DFT results

Task: estimate the DFT-r2SCAN result for CaMgAgAuZn in C2221.
Answer: lattice parameter a 5.844 Å, b lattice parameter 12.43 Å, c-axis length 5.823 Å, crystal density 6.826 g/cm³ and mean nearest-neighbor separation 2.794 Å

Q: What does AM05 give for SrPbBr3Cl in Pmm2?
A: The average volume per atom is 32.1 Å3/atom.

Task: estimate the SevenNet-l3i5 (machine-learned potential) result for AgCuIn2S4 in I-42m.
Answer: enthalpy of formation -0.46 eV/atom

Q: What does SevenNet-0 (machine-learned potential) give for Ir3Ge in I4/mcm?
A: The bulk modulus K is 281 GPa.

Q: What does MS1 give for SrMg2InSn in I4mm (+5.4% shear strain between [110] and [001])?
A: The density of states within about 0.2 eV of the Fermi energy is 0.266 states/eV per atom, the strain energy is 8.256 meV/atom and the shear stress component is 1.716 GPa.

Q: What does DFT-HSE06 give for Sn2Ge3Si3 in Amm2?
A: The conduction-band effective mass is 0.11 mₑ.

Task: estimate the r2SCAN+SOC result for Y2TeSe in R3m (+1.5% uniaxial deformation along [11-20]) (remark: doubtful).
Answer: Fermi velocity averaged over the Fermi surface 2.807 10⁵ m/s

Task: estimate the DFT-PBEsol result for MnFe2Co3 in P4/mmm (-1.2% biaxial strain in the (110) plane) (remark: without LO-TO splitting).
Answer: highest optical phonon frequency at Γ 313 cm⁻¹

Task: estimate the HLE17 result for Sc2In2AlN5 in R-3m.
Answer: conduction-band effective mass 0.57 mₑ

Q: What does DFT-r2SCAN give for CdHg2S3 in P3m1?
A: The average volume per atom is 25.8 Å3/atom.

Task: estimate the r2SCAN+D3(BJ)-ATM result for FrOsF6 in R-3m ((10-10) in-plane biaxial strain of -1%).
Answer: average volume per atom 19.0 Å3/atom

Task: estimate the optB88-vdW result for Hf2TiSiC4 in P3m1.
Answer: enthalpy of formation -0.31 eV/atom

Q: What does DFT-PBEsol give for Zr3ZnGa3Ge2 in P-62m?
A: The enthalpy of formation is -0.51 eV/atom.

Q: What does DFT-r2SCAN give for MgCu in P4/mmm (keeping the MgNi lattice)?
A: The density of states within about 0.2 eV of the Fermi energy is 0.264 states/eV per atom and the Fermi velocity averaged over the Fermi surface is 12.15 10⁵ m/s.

Q: What does optB88-vdW give for B2 RuAl in Pm-3m?
A: The density of states within about 0.2 eV of the Fermi energy is 0.815 states/eV per atom and the Fermi velocity averaged over the Fermi surface is 5.466 10⁵ m/s.

Task: estimate the DFT-r2SCAN result for Hf8Pd in I4/mmm.
Answer: density of states within about 0.2 eV of the Fermi energy 1.138 states/eV per atom